Task: estimate the r²SCAN, Reuss's bound at 300 K result for MgZn3O4 (space group Cm).
Answer: BR (300 K, r2SCAN) 138.7 GPa

Task: estimate the derived from AMSET without the carriers' screening of phonons (r²SCAN's bands fitted to HSE06's, with spin-orbit coupling), and from the phonons' Boltzmann equation (r²SCAN) result for tetragonal AlCu2GaSe4 (space group I-4).
Answer: maximum figure of merit zT under electron doping at room temperature based on the computed lattice thermal conductivity 0.0216

Task: estimate the r²SCAN+rVV10 result for orthorhombic AlHf3N(010) surface (space group Cmcm).
Answer: WF 4.81 eV

Task: estimate the r²SCAN+rVV10 result for a (100) slab of orthorhombic silicon monoselenide (SiSe) (space group Pnma).
Answer: ionisation energy 4.32 eV

Task: estimate the DFT-r2SCAN result for Sc6CoRu5 (space group Immm).
Answer: site magnetic moment (max.) 1.31 μB, magnetization 0.00 T, modulus of the electron spin polarization P(EF) 0.00 % and ferromagnetic stabilization energy relative to the lowest competing magnetic order -18 meV per magnetic atom

Q: What does DFT-r2SCAN give for monoclinic Te4V3 (space group C2/m) (remark: the magnetic order is undecided)?
A: The site magnetic moment (max.) is 2.31 μB, the magnetization is 0.48 T, the modulus of the electron spin polarization P(EF) is 98 % and the ferromagnetic stabilization energy relative to the lowest competing magnetic order is 1 meV per magnetic atom.

Task: estimate the DFT-HSE06 result for orthorhombic potassium trisulfide (K2S3) (space group Cmc2_1) (temperature: 300).
Answer: lattice thermal conductivity along the most conductive direction at room temperature from the Boltzmann transport equation with HSE06 0.73 W m⁻¹ K⁻¹, Tr(κL)/3 of the isotope-pure crystal at room temperature from the phonon Boltzmann equation with HSE06 0.67 W m⁻¹ K⁻¹, four-phonon scattering rate normalized to the total rate for heat-carrying phonons at room temperature (BTE at the HSE06 level) 17.5 %, MFP below which phonons contribute 50% of κ_lat at room temperature (HSE06, BTE) 5.8 nm, a-axis lattice thermal conductivity at room temperature (BTE, HSE06) 0.70 W m⁻¹ K⁻¹ and lattice contribution to the thermal conductivity along b at room temperature (Boltzmann transport, HSE06 hybrid functional) 0.73 W m⁻¹ K⁻¹

Task: estimate the a model fitted to full electron-phonon transport (PBEsol, on bands fitted to HSE06's, with spin-orbit coupling) result for tetragonal CdLaOSb (space group P4/nmm).
Answer: n-type PF_max 7.6 μW/(cm K²)

Q: What does DFT-r2SCAN give for orthorhombic Ge4Pd4Zr3 (space group Immm)?
A: The shear modulus G is 74 GPa and the Young's modulus (Y) is 193 GPa.

Q: What does r²SCAN+rVV10, with independent particles give for orthorhombic zirconium pentatelluride (ZrTe5) (space group Cmcm)?
A: The k_film(365 nm) is 1.81 and the refractive index n of the film at 365 nm is 2.80.

Task: estimate the DFT-r2SCAN result for Dy2HfS5 (space group Pnma).
Answer: bulk modulus K 94 GPa

Q: What does r²SCANh give for Sc2MoO6 (space group P42/mnm)?
A: The computed direct band gap is 2.93 eV, the computed E_gap with SO coupling is 2.91 eV, the density is 4.49 g/cc and the formation energy with respect to competing phases is 56 meV atom⁻¹.